Calculations on rhombohedral GaZnAsS in R3m with strained cells' stresses (r2SCAN) yield a longitudinal modulus, as AMSET was given it of 130 GPa.
With strained cells' stresses (r2SCAN), we obtain for Ba5OS4 in I4 a longitudinal modulus, as AMSET was given it of 76 GPa.